Calculated properties

[r²SCAN] BiSnAg (space group P-43m) (remark: doubtful): energy relative to the F-43m ordering = -4.676 meV per atom
[r²SCAN] Co2Sc4Li (space group R-3m) (remark: doubtful: it relaxed to a cell whose proportions differ from the given one's by over 8%): lowest q = 0 optical phonon frequency ν_opt (minus sign if imaginary) = 119.1 cm-1